r2SCAN+rVV10 predicts that CaRhBi in No. 62 has an energy of formation of -0.65 eV per atom.

r2SCANh predicts that Li2Nb4O11 in No. 9 (NM calculation) has an energy of formation of -2.81 eV per atom.

HSE06+D3 gives CaI2 in No. 164 an energy of formation of -1.82 eV per atom. Experiment gives it a formation enthalpy of -533.5 kJ/mol (single crystal, 298 K).

r2SCAN+rVV10 predicts that CsPt2Te3 in No. 166 has an energy of formation of -0.68 eV per atom.

r²SCAN gives BaMg5As4 in P-3m1 an energy of formation of -0.95 eV per atom.

r2SCAN+rVV10 predicts that Ho5BiTe5 in C2/m has an energy of formation of -1.54 eV per atom.

r²SCAN gives Ni2PtSi4 in No. 166 an energy of formation of -0.48 eV per atom.

r2SCAN+rVV10 predicts that AlSiTe3 in No. 162 has an energy of formation of -0.32 eV per atom.